Relaxed structures from a DFT study of these cases:
- C on O's site with added H near the interface of amorphous Al2O3 on amorphous InGaZnO4
- C on O's site near the interface of amorphous Al2O3 on amorphous InGaZnO4

They can include metastable forms and reference structures, such as a clean host or a free molecule. Learned potentials proposed many of the starting structures, and made any amorphous part.

A periodic cell (Al52CGa20HIn20O157Zn20, charge +2, net moment 1 μB), relaxed in r2SCAN:
271
Lattice="11 0 0 0 11 0 0 0 25.6374" pbc="T T T"
O 7.549 9.47 0.224
O 0.259 9.912 0.236
Ga 8.29 3.732 0.298
In 2.566 3.94 0.498
O 5.674 7.187 0.649
Zn 6.951 0.247 0.688
Zn 3.55 0.534 0.683
Ga 5.688 5.301 1.046
In 9.391 9.076 1.023
O 8.957 5.309 1.074
In 10.93 6.132 1.144
In 3.559 7.492 1.095
O 1.379 7.711 1.144
O 5.845 3.235 1.161
O 3.836 5.366 1.348
O 9.088 2.647 1.6
Zn 10.987 2.9 1.637
O 0.417 0.972 1.742
O 3.095 2.183 1.673
O 3.293 9.88 1.696
Zn 1.427 9.63 1.826
O 0.92 4.484 2.183
O 5.809 0.281 2.38
O 8.751 10.614 2.416
Ga 5.754 2.119 2.542
O 9.618 7.528 2.511
O 6.388 5.581 2.837
Zn 8.428 5.801 2.917
Ga 10.322 0.316 3.038
O 4.277 7.723 3.096
Ga 2.841 2.028 3.458
Zn 8.844 2.903 3.485
O 0.334 9.72 3.462
In 4.228 9.9 3.554
O 7.131 2.141 3.79
O 1.045 6.724 3.752
O 4.589 2.703 3.885
Zn 4.956 4.721 3.903
Ga 1.315 4.883 3.974
Ga 10.687 7.957 3.952
In 7.35 10.92 4.084
O 9.373 4.57 4.235
In 6.039 7.349 4.25
O 1.616 3.018 4.344
Zn 2.877 7.12 4.296
O 2.901 0.45 4.435
O 10.074 1.468 4.452
O 5.976 9.419 4.533
O 3.19 5.188 4.56
O 7.925 6.917 4.975
Zn 1.467 10.087 5.006
O 2.931 8.861 5.139
Ga 5.848 2.482 5.412
O 8.733 10.027 5.419
O 6.194 4.312 5.469
Zn 0.154 2.902 5.63
O 10.661 8.132 5.759
O 6.712 0.952 5.917
O 0.853 4.879 5.946
In 8.293 5.01 5.934
O 5.029 6.876 6.073
In 9.745 0.516 6.406
In 2.813 4.058 6.373
Zn 2.895 0.928 6.515
O 4.273 2.374 6.545
In 8.656 8.231 6.56
Zn 0.284 6.539 6.708
O 0.744 10.719 6.674
In 3.903 8.35 6.919
O 9.794 2.605 7.016
O 1.612 2.422 7.124
Zn 5.67 5.43 7.256
O 4.177 10.517 7.277
O 9.391 6.313 7.358
O 1.777 7.671 7.606
In 6.444 10.832 7.602
O 7.431 4.384 7.754
O 7.035 8.822 7.774
Ga 0.863 9.3 7.868
O 4.043 4.549 7.98
O 8.521 0.386 8.125
Ga 4.591 2.769 8.416
In 8.143 2.535 8.5
O 6.155 1.795 8.588
In 0.261 3.09 8.67
O 10.208 9.036 8.659
Zn 8.496 5.536 8.985
O 6.032 6.217 9.111
O 4.128 8.363 9.05
Ga 3.908 10.308 9.128
O 2.022 10 9.176
O 3.489 1.418 9.507
Zn 2.374 7.335 9.486
O 9.48 3.847 9.587
In 6.276 8.211 9.646
O 10.879 1.312 9.74
Zn 1.627 0.757 9.81
O 5.706 10.374 9.76
O 1.814 3.717 9.932
In 9.42 10.88 9.969
Ga 10.124 7.843 10.131
O 4.914 3.483 10.236
O 8.423 7.072 10.218
Ga 4.979 5.301 10.284
O 0.627 6.816 10.344
Zn 6.149 1.219 10.547
O 8.089 1.462 10.559
Ga 3.256 2.861 10.848
O 3.353 6.246 10.793
H 2.996 9.876 11.033
O 9.868 9.337 11.28
In 1.347 5.114 11.529
In 9.258 2.815 11.637
O 2.149 0.556 11.8
O 5.739 5.947 11.896
Zn 7.739 6.257 11.951
C 2.837 10.387 11.99
O 5.544 8.613 12.062
O 5.178 1.278 12.216
O 10.981 3.669 12.229
Ga 4.365 7.127 12.158
O 2.954 3.808 12.358
O 8.172 4.468 12.353
Zn 4.86 10.42 12.642
O 10.085 1.055 12.767
O 8.202 7.833 13.113
Ga 9.769 8.934 13.071
Ga 0.866 1.112 13.165
O 0.504 8.222 13.377
O 3.219 7.534 13.455
Ga 2.173 9.2 13.467
O 0.905 5.494 13.617
Ga 5.952 2.013 13.701
Ga 6.608 8.472 13.75
O 7.778 2.169 13.8
Zn 3.946 4.218 13.878
O 5.834 3.823 13.971
Al 0.105 3.962 14.02
Al 7.76 4.045 14.012
O 6.228 10.242 14.1
O 1.245 10.695 14.217
O 1.105 2.51 14.268
Al 0.655 6.908 14.566
O 9.439 9.898 14.569
In 9.261 1.016 14.797
O 9.469 3.851 14.791
O 7.444 5.575 14.971
O 5.706 7.617 15.201
O 3.083 9.264 15.172
O 4.077 5.72 15.278
Al 3.615 7.537 15.348
O 5.295 1.449 15.394
O 10.167 7.165 15.462
O 3.124 3.442 15.723
O 1.939 6.812 15.733
Al 6.162 10.937 15.732
Al 5.804 5.693 15.756
Al 1.909 10.404 15.864
O 0.687 4.245 16.043
Al 8.623 6.45 16.011
Al 9.83 8.91 15.986
Al 1.369 2.49 16.065
Al 2.387 5.083 16.095
O 7.814 0.278 16.252
O 2.28 1.024 16.355
O 10.526 1.876 16.369
O 8.207 8.206 16.364
Al 4.596 2.747 16.455
O 0.393 9.602 16.496
Al 9.792 3.559 16.634
O 5.725 4.11 16.731
O 5.503 9.725 16.808
Al 6.525 8.211 16.943
O 8.051 2.791 17.197
O 8.91 5.125 17.159
O 6.634 6.38 17.328
O 3.927 7.644 17.294
Al 7.262 4.317 17.594
O 2.673 10.134 17.706
Al 7.885 1.148 17.794
O 2.5 5.202 17.853
Al 4.156 9.289 17.862
O 4.264 1.973 17.975
O 1.51 2.594 18.061
Al 2.604 1.07 18.198
Al 0.921 9.548 18.21
Al 2.724 6.86 18.371
O 10.284 3.494 18.476
O 6.454 0.531 18.641
O 1.36 7.909 18.625
Al 10.87 1.801 18.719
Al 1.141 4.304 18.67
O 6.743 8.488 18.718
O 10.19 9.08 18.734
O 9.315 0.821 18.772
O 0.861 0.226 18.865
O 0.092 5.724 18.909
Al 7.189 6.767 19.14
Al 9.432 5.015 19.232
O 7.448 4.712 19.309
O 8.92 6.795 19.343
Al 10.662 7.409 19.34
Al 5.1 1.502 19.503
O 4.531 9.327 19.636
Al 9.448 10.325 19.72
Al 6.359 9.954 19.805
O 3.32 0.866 19.91
O 3.465 6.72 19.966
O 5.943 6.37 20.344
O 1.883 4.242 20.357
O 0.438 1.937 20.484
O 5.981 2.784 20.47
O 7.954 10.201 20.54
Al 0.953 0.212 20.766
Al 6.143 4.606 20.785
Al 4.843 7.745 20.759
O 2.019 9.748 20.849
O 5.548 0.332 20.892
O 9.765 4.675 20.959
Al 3.731 10.433 20.975
Al 2.952 5.468 21.088
O 0.073 7.447 21.061
O 10.404 10.432 21.146
Al 1.311 3.008 21.505
O 6.195 8.76 21.464
O 4.379 4.561 21.648
Al 6.59 1.638 21.829
Al 1.638 8.164 21.79
Al 0.054 5.756 21.85
O 3.603 8.277 22.007
O 1.833 6.285 22.179
Al 7.574 9.606 22.16
O 8.252 2.328 22.258
O 7.174 4.845 22.296
Al 8.849 4.176 22.399
O 2.697 2.451 22.514
O 1.001 0.475 22.572
O 0.463 3.995 22.657
O 3.857 10.926 22.779
Al 4.144 3.363 22.928
Al 10.594 10.246 22.913
O 6.98 0.097 23.029
O 9.048 9.07 23.012
O 5.6 2.377 23.141
O 9.769 5.908 23.116
Al 2.474 0.857 23.333
O 0.761 8.861 23.29
O 5.011 6.451 23.588
Al 4.131 7.923 23.637
Al 6.562 5.76 23.694
Al 9.266 7.445 23.763
Al 5.341 10.835 23.758
Al 8.693 1.708 23.875
O 9.991 0.531 24.216
O 9.315 3.519 24.207
O 7.565 7.158 24.195
Al 0.093 3.942 24.341
O 5.349 9.128 24.253
O 4.053 3.473 24.697
O 2.83 8.066 24.793
O 2.148 0.529 24.991
Al 5.71 2.643 25.02
Al 1.039 8.391 25.016
O 6.682 4.605 25.08
O 7.496 1.95 25.19
O 0.998 5.157 25.218
O 10.262 7.653 25.228
Al 6.539 8.215 25.195
O 5.197 0.807 25.257
O 0.603 2.587 25.353
Al 0.44 0.751 25.507

A periodic cell (Al52CGa20HIn20O157Zn20, charge +2, net moment 1 μB), relaxed in r2SCAN:
271
Lattice="11 0 0 0 11 0 0 0 25.6374" pbc="T T T"
O 7.557 9.467 0.24
Ga 8.297 3.745 0.318
O 0.27 9.913 0.259
In 2.573 3.936 0.521
Zn 6.957 0.246 0.711
Zn 3.555 0.535 0.706
O 5.666 7.191 0.676
Ga 5.694 5.304 1.074
O 8.943 5.334 1.087
In 9.396 9.075 1.058
O 5.86 3.235 1.184
In 10.924 6.133 1.154
In 3.55 7.485 1.151
O 1.375 7.71 1.171
O 3.842 5.355 1.384
O 9.096 2.67 1.625
O 3.086 2.179 1.699
Zn 0.003 2.903 1.665
O 3.296 9.885 1.736
O 0.411 0.972 1.76
Zn 1.426 9.625 1.859
O 0.914 4.508 2.208
O 5.831 0.298 2.399
O 8.756 10.615 2.44
Ga 5.788 2.131 2.579
O 9.638 7.533 2.559
O 6.378 5.591 2.87
Zn 8.414 5.824 2.937
Ga 10.324 0.316 3.067
O 4.231 7.709 3.168
Ga 2.854 2.031 3.493
Zn 8.853 2.916 3.512
O 0.354 9.733 3.513
In 4.209 9.892 3.608
O 1.071 6.743 3.84
O 7.144 2.149 3.857
O 4.598 2.714 3.904
Zn 4.937 4.726 3.916
Ga 1.327 4.892 4.002
Ga 10.706 7.971 4.007
In 7.335 10.916 4.118
O 1.603 3.02 4.34
O 9.342 4.599 4.253
In 5.992 7.346 4.338
O 2.93 0.468 4.494
O 10.074 1.475 4.477
Zn 2.887 7.138 4.468
O 5.971 9.412 4.538
O 3.188 5.183 4.629
O 7.88 6.932 5.052
Zn 1.494 10.142 5.052
O 2.949 8.905 5.258
O 8.736 10.019 5.42
Ga 5.82 2.485 5.453
O 6.154 4.326 5.513
Zn 0.173 2.869 5.654
O 10.65 8.129 5.824
O 6.58 0.896 5.942
O 0.838 4.848 5.977
In 8.271 5.021 5.957
O 4.939 6.916 6.165
In 9.715 0.511 6.423
In 2.796 4.07 6.439
O 4.238 2.407 6.585
In 8.635 8.252 6.625
Zn 2.932 0.891 6.659
Zn 0.254 6.495 6.739
O 0.703 10.715 6.72
O 9.784 2.598 7.041
In 3.862 8.401 7.105
O 1.599 2.403 7.155
Zn 5.649 5.444 7.276
O 9.371 6.295 7.397
O 1.752 7.614 7.622
O 4.081 10.502 7.579
In 6.313 10.836 7.691
O 7.411 4.383 7.778
O 6.954 8.823 7.774
Ga 0.749 9.208 7.806
O 8.458 0.383 8.118
O 4.031 4.558 8.09
In 8.123 2.534 8.494
Ga 4.518 2.729 8.475
O 6.125 1.824 8.599
O 10.063 8.963 8.584
In 0.24 3.062 8.697
Zn 8.476 5.507 9.011
O 5.963 6.201 9.159
O 4.117 8.359 9.274
O 1.832 9.764 9.256
O 3.408 1.415 9.446
Zn 1.595 0.624 9.625
O 9.47 3.837 9.633
Zn 2.206 7.521 9.585
Ga 3.827 10.243 9.611
In 6.312 8.201 9.672
O 10.875 1.264 9.751
O 5.783 10.386 9.891
In 9.366 10.878 9.947
O 1.784 3.657 9.966
Ga 4.744 5.239 10.107
Ga 10.021 7.817 10.099
O 8.314 7.054 10.228
O 4.823 3.419 10.298
O 0.502 6.781 10.355
Zn 6.145 1.317 10.542
O 8.079 1.491 10.535
O 3.217 6.236 10.73
Ga 3.184 2.697 10.946
O 9.79 9.319 11.226
In 1.337 5.072 11.481
O 2.277 0.82 11.722
In 9.202 2.808 11.657
C 2.951 10.544 11.708
O 5.533 5.781 11.935
Zn 7.623 6.243 11.959
Ga 4.324 7.17 11.972
O 5.64 8.52 11.982
O 5.196 1.342 12.214
O 0.107 3.349 12.255
Zn 5.007 10.415 12.333
O 2.947 3.833 12.387
O 8.266 4.523 12.383
O 10.044 0.925 12.707
Ga 0.759 1.503 12.8
Ga 9.768 8.987 13.025
O 8.222 7.83 13.104
Ga 2.274 9.303 13.225
Zn 4.382 4.602 13.333
O 3.235 7.594 13.312
O 0.619 5.548 13.429
O 0.565 8.396 13.362
Ga 5.999 2.001 13.703
O 7.842 2.156 13.735
Ga 6.623 8.473 13.722
O 5.962 3.81 13.996
Al 7.817 4.045 14.024
O 6.236 10.246 14.015
Al 0.145 3.97 14.101
O 1.488 10.948 14.11
H 2.226 0.581 14.173
O 1.095 2.465 14.302
Al 0.674 6.964 14.431
O 9.495 9.915 14.558
In 9.329 1.026 14.784
O 9.484 3.801 14.804
O 7.488 5.595 14.955
O 3.088 9.273 15.039
O 4.143 5.71 15.136
Al 3.641 7.539 15.225
O 5.733 7.63 15.17
O 5.325 1.446 15.374
O 10.22 7.187 15.406
O 1.99 6.76 15.543
Al 5.835 5.697 15.736
Al 6.184 10.921 15.667
O 3.111 3.408 15.807
O 0.718 4.275 15.943
Al 1.982 10.345 15.887
Al 2.472 5.063 16.01
Al 8.687 6.453 15.971
Al 9.869 8.906 15.957
Al 1.442 2.508 16.074
O 7.83 0.289 16.208
O 2.3 0.99 16.343
O 8.254 8.198 16.35
O 10.555 1.876 16.41
Al 4.615 2.759 16.424
O 0.437 9.613 16.441
Al 9.786 3.54 16.649
O 5.744 4.124 16.715
O 5.534 9.718 16.767
Al 6.569 8.21 16.917
O 8.931 5.131 17.137
O 8.062 2.795 17.199
O 3.917 7.64 17.224
O 6.639 6.388 17.317
Al 7.275 4.332 17.585
O 2.71 10.095 17.666
Al 7.901 1.136 17.768
O 2.489 5.233 17.785
Al 4.203 9.264 17.841
O 4.308 1.958 17.95
O 1.538 2.603 18.041
Al 2.642 1.079 18.181
Al 0.938 9.55 18.184
Al 2.743 6.865 18.34
O 10.311 3.504 18.464
O 6.485 0.518 18.634
O 1.368 7.907 18.581
O 9.335 0.813 18.75
Al 10.895 1.796 18.674
Al 1.172 4.317 18.653
O 6.759 8.493 18.695
O 10.21 9.09 18.698
O 0.903 0.224 18.835
O 0.112 5.727 18.915
Al 7.202 6.769 19.129
Al 9.452 5.022 19.233
O 7.468 4.724 19.299
O 8.937 6.805 19.329
Al 10.681 7.415 19.326
Al 5.135 1.503 19.485
O 4.548 9.32 19.622
Al 9.465 10.323 19.707
Al 6.38 9.951 19.799
O 3.345 0.87 19.888
O 3.475 6.721 19.942
O 1.909 4.237 20.339
O 5.956 6.373 20.337
O 0.464 1.933 20.455
O 6.003 2.787 20.469
O 7.975 10.192 20.537
Al 0.977 0.212 20.751
Al 6.157 4.611 20.791
Al 4.851 7.745 20.759
O 2.052 9.751 20.845
O 5.562 0.334 20.88
O 9.773 4.683 20.96
O 0.093 7.463 21.047
Al 3.759 10.453 20.963
Al 2.965 5.472 21.076
O 10.432 10.422 21.128
Al 1.321 3.008 21.492
O 6.205 8.763 21.453
O 4.391 4.568 21.648
Al 6.599 1.642 21.842
Al 0.059 5.769 21.847
Al 1.657 8.169 21.794
O 3.613 8.247 22.02
O 1.838 6.279 22.167
Al 7.582 9.608 22.16
O 8.264 2.332 22.273
O 7.187 4.852 22.303
Al 8.864 4.184 22.408
O 2.708 2.457 22.513
O 1.016 0.48 22.558
O 0.466 3.989 22.653
O 3.871 10.929 22.774
Al 4.152 3.374 22.94
Al 10.611 10.251 22.905
O 6.974 0.094 23.025
O 9.059 9.075 23.011
O 5.61 2.39 23.149
O 9.778 5.926 23.112
Al 2.484 0.86 23.334
O 0.777 8.865 23.299
O 5.017 6.437 23.611
Al 6.573 5.757 23.71
Al 4.132 7.906 23.661
Al 9.269 7.455 23.777
Al 5.345 10.826 23.771
Al 8.714 1.722 23.893
O 10.011 0.536 24.216
O 9.329 3.532 24.22
O 7.569 7.161 24.212
Al 0.114 3.935 24.346
O 5.353 9.119 24.262
O 4.058 3.471 24.712
O 2.836 8.055 24.824
O 2.159 0.528 24.995
Al 5.719 2.642 25.036
Al 1.047 8.395 25.035
O 6.687 4.604 25.097
O 7.51 1.952 25.202
O 1.005 5.154 25.23
O 10.266 7.661 25.242
Al 6.539 8.213 25.218
O 5.202 0.805 25.266
O 0.613 2.586 25.372
Al 0.452 0.749 25.526

A periodic cell (Al52CGa20HIn20O157Zn20, charge +2, net moment 1 μB), relaxed in r2SCAN:
271
Lattice="11 0 0 0 11 0 0 0 25.6374" pbc="T T T"
Ga 8.261 3.727 0.104
O 7.579 9.459 0.209
O 0.279 9.898 0.24
In 2.597 3.973 0.475
Zn 6.833 0.146 0.715
Zn 3.5 0.548 0.662
O 5.717 7.197 0.676
Ga 5.698 5.306 1.08
In 3.588 7.521 1.089
O 1.406 7.718 1.139
In 9.415 9.081 1.054
O 5.818 3.21 1.158
O 8.979 5.21 1.179
In 10.998 6.143 1.204
O 3.848 5.391 1.321
O 3.011 2.212 1.624
Zn 0.093 2.885 1.615
O 9.126 3.002 1.623
O 3.345 9.815 1.572
O 0.272 0.97 1.698
Zn 1.47 9.632 1.842
O 0.928 4.49 2.218
O 5.789 0.284 2.372
O 9.671 7.508 2.537
O 8.777 10.593 2.457
Ga 5.826 2.121 2.572
O 6.392 5.55 2.862
Ga 10.357 0.259 3.114
Zn 8.433 5.844 3.057
O 4.262 7.707 3.113
Ga 2.856 2.039 3.433
O 0.421 9.723 3.514
In 4.267 9.884 3.472
Zn 8.887 2.877 3.573
O 1.092 6.732 3.749
O 7.21 2.055 3.788
O 4.613 2.673 3.884
Zn 4.973 4.697 3.965
Ga 1.354 4.883 4.006
Ga 10.76 7.977 3.99
O 2.89 0.356 4.096
In 7.367 10.9 4.141
O 9.373 4.554 4.289
In 6.012 7.325 4.289
O 1.652 3.01 4.373
Zn 2.894 7.145 4.38
O 10.113 1.468 4.479
O 6.009 9.385 4.467
O 3.211 5.193 4.604
O 7.921 6.866 4.963
Zn 1.626 10.256 5.076
O 2.99 8.895 5.205
O 8.795 10.043 5.43
Ga 5.71 2.418 5.512
O 6.174 4.226 5.502
Zn 0.149 2.91 5.667
O 10.647 8.087 5.796
O 6.557 0.87 5.945
O 0.84 4.875 5.927
In 8.274 4.961 5.984
O 5.038 6.867 6.12
In 2.784 4.036 6.412
In 9.761 0.514 6.484
O 4.162 2.334 6.619
In 8.654 8.222 6.559
Zn 0.243 6.485 6.762
O 0.777 10.711 6.752
O 9.739 2.595 7.047
In 3.915 8.372 6.989
O 1.493 2.477 7.181
Zn 2.769 0.96 7.324
Zn 5.658 5.426 7.312
O 9.341 6.28 7.4
O 1.744 7.61 7.612
O 6.992 8.796 7.687
O 4.075 10.469 7.666
In 6.321 10.82 7.711
O 7.394 4.346 7.772
Ga 0.79 9.218 7.873
O 4.027 4.572 8.015
O 8.457 0.383 8.156
In 8.085 2.514 8.535
Ga 4.518 2.801 8.515
O 10.103 9.004 8.64
O 6.077 1.807 8.665
In 0.203 3.033 8.776
Zn 8.434 5.5 9.044
O 4.274 8.167 9.051
O 6.119 6.09 9.228
O 3.217 1.616 9.333
O 1.905 9.718 9.305
Zn 2.271 7.359 9.507
In 6.44 8.128 9.598
Ga 3.915 9.934 9.587
O 9.405 3.806 9.661
O 10.966 1.186 9.755
O 1.633 3.986 9.925
O 5.869 10.273 9.852
Zn 1.684 0.466 10.039
In 9.374 10.91 10.011
Ga 10.053 7.893 10.174
O 4.743 3.477 10.343
Ga 4.878 5.299 10.309
O 8.365 7.087 10.268
O 0.528 6.865 10.407
Zn 6.109 1.213 10.573
O 8.05 1.479 10.598
O 3.344 6.357 10.748
Ga 2.961 3.038 10.841
O 9.805 9.368 11.325
In 1.18 5.231 11.621
C 3.331 9.778 11.563
In 9.189 2.82 11.722
O 2.219 1.439 11.752
O 5.578 5.834 12.039
Zn 7.67 6.283 12.027
Ga 4.365 7.264 12.055
O 5.817 8.464 12.094
H 3.004 1.014 12.152
O 5.148 1.188 12.252
O 0.001 3.544 12.31
O 2.883 4.126 12.359
O 8.184 4.518 12.421
Zn 5.176 10.285 12.468
O 10.047 1.012 12.776
Ga 0.817 1.344 13.054
Ga 9.827 9.008 13.144
O 8.337 7.782 13.225
Ga 2.296 9.194 13.222
Zn 4.305 4.7 13.425
O 3.245 7.454 13.426
O 0.569 8.321 13.407
O 0.559 5.612 13.62
Ga 5.935 1.997 13.699
O 7.776 2.157 13.764
Ga 6.752 8.424 13.866
O 1.532 10.835 13.856
O 5.876 3.798 14.008
Al 0.054 3.999 14.115
Al 7.748 4.042 14.062
O 6.346 10.208 14.099
O 1.004 2.529 14.373
Al 0.645 7.013 14.615
O 9.496 9.934 14.674
In 9.284 1.053 14.831
O 9.42 3.789 14.863
O 7.457 5.593 15.011
O 3.137 9.29 15.029
O 4.123 5.717 15.243
O 5.723 7.62 15.235
Al 3.643 7.554 15.284
O 5.303 1.436 15.379
O 10.228 7.249 15.622
Al 1.956 10.482 15.581
O 1.993 6.803 15.683
Al 6.196 10.94 15.71
O 3.083 3.429 15.81
Al 5.812 5.71 15.804
Al 8.662 6.489 16.017
Al 1.42 2.538 16.108
O 0.67 4.291 16.069
Al 2.455 5.08 16.059
Al 9.856 8.978 16.169
O 7.823 0.329 16.266
O 2.264 1.011 16.308
O 8.172 8.228 16.334
O 0.53 9.675 16.334
Al 4.595 2.771 16.406
O 10.53 1.882 16.492
Al 9.794 3.575 16.687
O 5.734 4.12 16.745
O 5.545 9.747 16.805
Al 6.517 8.21 16.953
O 8.916 5.158 17.185
O 8.051 2.83 17.263
O 3.95 7.684 17.27
O 6.62 6.386 17.375
Al 7.258 4.361 17.618
O 2.767 10.188 17.722
Al 7.886 1.179 17.81
O 2.523 5.237 17.83
O 4.297 1.956 17.925
Al 4.209 9.317 17.862
Al 1.034 9.606 18.04
Al 2.649 1.059 18.142
O 1.548 2.594 18.057
Al 2.74 6.894 18.33
O 10.155 9.1 18.421
O 10.317 3.522 18.497
O 1.373 7.967 18.54
Al 10.884 1.797 18.634
Al 1.161 4.322 18.625
O 6.47 0.541 18.666
O 6.751 8.507 18.725
O 0.867 0.208 18.817
O 9.317 0.825 18.769
O 0.119 5.754 18.874
Al 9.459 5.054 19.218
Al 7.211 6.792 19.153
Al 10.702 7.446 19.235
O 7.458 4.771 19.332
O 8.951 6.85 19.327
Al 5.104 1.525 19.467
Al 9.482 10.283 19.608
O 4.572 9.364 19.651
Al 6.39 9.983 19.802
O 3.366 0.892 19.892
O 3.47 6.756 19.939
O 1.886 4.254 20.327
O 0.449 1.916 20.441
O 5.965 2.846 20.419
O 5.961 6.421 20.373
O 8.01 10.16 20.503
Al 0.962 0.197 20.705
Al 6.151 4.659 20.778
Al 4.848 7.783 20.752
O 2.068 9.766 20.842
O 5.612 0.385 20.926
O 9.766 4.692 20.942
Al 2.954 5.484 21.049
O 0.127 7.492 20.959
O 10.454 10.322 21.039
Al 3.747 10.469 20.956
Al 1.294 3.015 21.461
O 6.195 8.811 21.491
O 4.38 4.584 21.644
Al 6.572 1.745 21.748
Al 0.06 5.798 21.789
Al 1.667 8.169 21.754
O 3.615 8.264 22.007
O 1.833 6.294 22.142
Al 7.623 9.589 22.124
O 8.237 2.305 22.255
O 7.185 4.834 22.294
Al 8.874 4.157 22.395
O 0.977 0.446 22.527
O 2.684 2.443 22.48
O 0.459 3.997 22.63
Al 10.617 10.196 22.836
O 3.864 10.936 22.763
Al 4.131 3.357 22.898
O 9.075 9.052 22.975
O 7.101 0.097 23.101
O 5.595 2.357 23.122
O 9.823 5.996 23.052
Al 2.446 0.849 23.296
O 0.765 8.827 23.274
O 5.045 6.471 23.614
Al 4.145 7.929 23.634
Al 6.585 5.763 23.683
Al 5.357 10.843 23.722
Al 8.451 1.341 23.761
Al 9.299 7.46 23.769
O 9.938 0.439 24.151
O 9.296 3.702 24.172
O 7.601 7.143 24.208
O 5.373 9.141 24.243
Al 0.076 3.945 24.314
O 4.054 3.465 24.667
O 2.838 8.05 24.775
O 2.108 0.543 24.957
Al 5.679 2.621 25.027
Al 1.054 8.384 25.013
O 6.67 4.621 25.088
O 5.191 0.796 25.234
O 7.514 1.944 25.181
O 0.995 5.126 25.242
Al 6.555 8.204 25.182
O 0.497 2.552 25.307
O 10.26 7.632 25.266
Al 0.379 0.728 25.456
